Within r²SCAN+D3(BJ), SeSnTe [P3m1, trigonal] (3 + 3 superlattice) is found to have a density of states N(E) averaged over approximately E_F ± 0.4 eV of 0.243 states/eV per atom.